Ru-decorated Σ13 [001](510) symmetrical tilt boundary in fcc copper, Cu-site substitution, solute areal density 1.02 nm⁻² by DFT (LDA) (remark: the functionals differ on the solute's moment) => magnetic moment of the Ru solute 0.00 μB